Calculated properties

zinc blende Al0.83Sc0.17N with Lu on 12.5% of the cation sites, stress-free, one quasi-random Al34Sc8Lu6N48 cell by r²SCAN+rVV10 → mean atomic charge of Al from Bader analysis 2.48 e, mean atomic charge of Sc from Bader analysis 1.86 e, mean atomic charge of Lu from Bader analysis 1.90 e, mean atomic charge of N from Bader analysis -2.31 e
(Sr, Zr)-codoped w-AlN with Sr on 25% and Zr on 25% of cation sites, zero external stress, random alloy modelled by one Al₂₄Sr₁₂Zr₁₂N₄₈ SQS by r²SCAN+rVV10 → mean atomic charge of Al from Bader analysis 2.47 e, mean atomic charge of Sr from Bader analysis 1.43 e, mean atomic charge of Zr from Bader analysis 2.23 e, mean atomic charge of N from Bader analysis -2.15 e
w-AlN with 12.5% Ge and 4.17% compensating vacancies on the cation sublattice, zero external stress, random alloy modelled by one Al₄₀Ge₆N₄₈ SQS by r²SCAN+rVV10 → mean atomic charge of Al from Bader analysis 2.50 e, mean atomic charge of Ge from Bader analysis 2.08 e, mean atomic charge of N from Bader analysis -2.34 e
(Zn, Ti)-codoped w-AlN with Zn on 16.7% and Ti on 16.7% of cation sites, film orientation (0001), -3% biaxial strain, Al₃₂Zn₈Ti₈N₄₈ simulation cell, one quasi-random structure by r²SCAN+rVV10 → mean atomic charge of Al from Bader analysis 2.50 e, mean atomic charge of Zn from Bader analysis 1.10 e, mean atomic charge of Ti from Bader analysis 2.02 e, mean atomic charge of N from Bader analysis -2.19 e
layered hexagonal (held flat) Al0.75Sc0.25N with Y on 16.7% of the cation sites, clamped to the wurtzite phase's (0001) plane at +3% biaxial strain, one quasi-random Al28Sc12Y8N48 cell by r²SCAN+rVV10 → mean atomic charge of Al from Bader analysis 2.50 e, mean atomic charge of Y from Bader analysis 1.95 e, mean atomic charge of Sc from Bader analysis 1.88 e, mean atomic charge of N from Bader analysis -2.25 e
non-polar orthorhombic (Pbcn) HfO2 with Al on 6.25% of the cation sites and compensating vacancies on 1.56% of the O sites, with the dopants filling adjacent cation planes in turn, normal to the polar phase's b axis, Hf₃₀Al₂O₆₃ supercell, zero stress by r²SCAN+rVV10 → mean atomic charge of Al from Bader analysis 2.60 e, mean atomic charge of Hf from Bader analysis 2.73 e, mean atomic charge of O from Bader analysis -1.38 e
rock salt Al0.75Sc0.25N with La on 2.08% of the cation sites, stress-free, one quasi-random Al35Sc12LaN48 cell by r²SCAN+rVV10 → mean atomic charge of Al from Bader analysis 2.52 e, mean atomic charge of Sc from Bader analysis 1.89 e, mean atomic charge of La from Bader analysis 1.73 e, mean atomic charge of N from Bader analysis -2.35 e
wurtzite Al0.67Sc0.33N with Lu on 12.5% of the cation sites, stress-free, one quasi-random Al26Sc16Lu6N48 cell by r²SCAN+rVV10 → mean atomic charge of Al from Bader analysis 2.49 e, mean atomic charge of Sc from Bader analysis 1.88 e, mean atomic charge of Lu from Bader analysis 1.93 e, mean atomic charge of N from Bader analysis -2.22 e
t-phase HfO₂ (P42/nmc) with 12.5% Al (cation-site basis) and 3.12% compensating O vacancies (O-site basis), polar-phase (001) in-plane lattice, ε∥ = +2%, this phase in its lowest-energy epitaxial orientation, single quasirandom Hf₂₈Al₄O₆₂ supercell by r²SCAN+rVV10 (remark: the tetragonal cell is distorted, and is tetragonal only on average) → mean atomic charge of Al from Bader analysis 2.58 e, mean atomic charge of Hf from Bader analysis 2.73 e, mean atomic charge of O from Bader analysis -1.40 e
(Al, Y)-codoped ZrO₂ in the antipolar Pbca structure (3.12% and 3.12% cation substitution, respectively, with compensating vacancies at 1.56% of O sites), zero external stress, random alloy modelled by one Zr₃₀AlYO₆₃ SQS by r²SCAN+rVV10 → mean atomic charge of Al from Bader analysis 2.59 e, mean atomic charge of Zr from Bader analysis 2.69 e, mean atomic charge of Y from Bader analysis 2.25 e, mean atomic charge of O from Bader analysis -1.36 e
rs-Al₀.₇₅Sc₀.₂₅N doped with 18.8 cat.% Zn and compensated by V_N on 6.25% of the N sites, zero external stress, random alloy modelled by one Al₂₇Sc₁₂Zn₉N₄₅ SQS by r²SCAN+rVV10 → mean atomic charge of Al from Bader analysis 2.51 e, mean atomic charge of Sc from Bader analysis 1.89 e, mean atomic charge of Zn from Bader analysis 1.08 e, mean atomic charge of N from Bader analysis -2.23 e
(Zn, O)-codoped zb-Al₀.₇₅Sc₀.₂₅N (Zn on 4.17% of cation sites, O on 4.17% of anion sites), zero external stress, random alloy modelled by one Al₃₄Sc₁₂Zn₂N₄₆O₂ SQS by r²SCAN+rVV10 → mean atomic charge of Al from Bader analysis 2.49 e, mean atomic charge of Sc from Bader analysis 1.88 e, mean atomic charge of Zn from Bader analysis 1.06 e, mean atomic charge of N from Bader analysis -2.31 e, mean atomic charge of O from Bader analysis -1.51 e
(Mg, Ge)-codoped w-AlN with Mg on 4.17% and Ge on 4.17% of cation sites, zero external stress, random alloy modelled by one Al₄₄Mg₂Ge₂N₄₈ SQS by r²SCAN+rVV10 → mean atomic charge of Al from Bader analysis 2.50 e, mean atomic charge of Mg from Bader analysis 1.69 e, mean atomic charge of Ge from Bader analysis 2.07 e, mean atomic charge of N from Bader analysis -2.45 e
wurtzite AlN with Ca on 16.7% of the cation sites and Sn on 16.7% of the cation sites, stress-free, one quasi-random Al32Ca8Sn8N48 cell by r²SCAN+rVV10 → mean atomic charge of Al from Bader analysis 2.49 e, mean atomic charge of Ca from Bader analysis 1.44 e, mean atomic charge of Sn from Bader analysis 1.99 e, mean atomic charge of N from Bader analysis -2.23 e
La-doped layered hexagonal Al₀.₆₇Sc₀.₃₃N (8.33% of cation sites, layers held flat), on a wurtzite-phase (0001) template at 0% epitaxial strain, single quasirandom Al₂₈Sc₁₆La₄N₄₈ supercell by r²SCAN+rVV10 → mean atomic charge of Al from Bader analysis 2.50 e, mean atomic charge of Sc from Bader analysis 1.85 e, mean atomic charge of La from Bader analysis 1.73 e, mean atomic charge of N from Bader analysis -2.22 e
wurtzite AlN with Ca on 16.7% of the cation sites and Ti on 16.7% of the cation sites, (0001) film at 0% biaxial strain, one quasi-random Al32Ca8Ti8N48 cell by r²SCAN+rVV10 → mean atomic charge of Al from Bader analysis 2.49 e, mean atomic charge of Ca from Bader analysis 1.43 e, mean atomic charge of Ti from Bader analysis 2.02 e, mean atomic charge of N from Bader analysis -2.23 e
Y-doped layered hexagonal Al₀.₇₅Sc₀.₂₅N (8.33% of cation sites, layers held flat), on a wurtzite-phase (0001) template at +2% epitaxial strain, single quasirandom Al₃₂Sc₁₂Y₄N₄₈ supercell by r²SCAN+rVV10 → mean atomic charge of Al from Bader analysis 2.51 e, mean atomic charge of Y from Bader analysis 1.93 e, mean atomic charge of Sc from Bader analysis 1.87 e, mean atomic charge of N from Bader analysis -2.30 e
Pca2₁ ZrO₂ with 6.25% Al on cation sites, compensated by vacancies on 1.56% of O sites, film orientation (001), +1% biaxial strain, Zr₃₀Al₂O₆₃ simulation cell, one quasi-random structure by r²SCAN+rVV10 → mean atomic charge of Al from Bader analysis 2.59 e, mean atomic charge of Zr from Bader analysis 2.69 e, mean atomic charge of O from Bader analysis -1.36 e
germanium-doped, cation-deficient AlN, hexagonal BN-like polymorph with planarity enforced, 6.25% dopant and 2.08% compensating vacancies on cation sites, zero external stress, random alloy modelled by one Al₄₄Ge₃N₄₈ SQS by r²SCAN+rVV10 → mean atomic charge of Al from Bader analysis 2.53 e, mean atomic charge of Ge from Bader analysis 2.16 e, mean atomic charge of N from Bader analysis -2.45 e
rock salt AlN with Lu on 50% of the cation sites, stress-free, one quasi-random Al24Lu24N48 cell by r²SCAN+rVV10 → mean atomic charge of Al from Bader analysis 2.49 e, mean atomic charge of Lu from Bader analysis 1.94 e, mean atomic charge of N from Bader analysis -2.22 e
wurtzite Al0.75Sc0.25N with Zn on 8.33% of the cation sites and Si on 8.33% of the cation sites, stress-free, one quasi-random Al28Sc12Si4Zn4N48 cell by r²SCAN+rVV10 → mean atomic charge of Al from Bader analysis 2.50 e, mean atomic charge of Si from Bader analysis 3.14 e, mean atomic charge of Sc from Bader analysis 1.89 e, mean atomic charge of Zn from Bader analysis 1.09 e, mean atomic charge of N from Bader analysis -2.28 e
wurtzite Al0.75Sc0.25N with B on 8.33% of the cation sites, (0001) film at +1% biaxial strain, one quasi-random Al32Sc12B4N48 cell by r²SCAN+rVV10 → mean atomic charge of Al from Bader analysis 2.49 e, mean atomic charge of B from Bader analysis 2.25 e, mean atomic charge of Sc from Bader analysis 1.89 e, mean atomic charge of N from Bader analysis -2.32 e
(Be, O)-codoped zb-Al₀.₆₇Sc₀.₃₃N (Be on 4.17% of cation sites, O on 4.17% of anion sites), zero external stress, random alloy modelled by one Al₃₀Sc₁₆Be₂N₄₆O₂ SQS by r²SCAN+rVV10 → mean atomic charge of Al from Bader analysis 2.48 e, mean atomic charge of Sc from Bader analysis 1.87 e, mean atomic charge of Be from Bader analysis 1.73 e, mean atomic charge of N from Bader analysis -2.28 e, mean atomic charge of O from Bader analysis -1.60 e
Al,Ta-codoped polar orthorhombic ZrO₂ (Pca2₁) with 6.25% Al and 6.25% Ta on the cation sites, film orientation (001), 0% biaxial strain, Zr₂₈Al₂Ta₂O₆₄ simulation cell, one quasi-random structure by r²SCAN+rVV10 → mean atomic charge of Al from Bader analysis 2.60 e, mean atomic charge of Zr from Bader analysis 2.69 e, mean atomic charge of Ta from Bader analysis 3.04 e, mean atomic charge of O from Bader analysis -1.35 e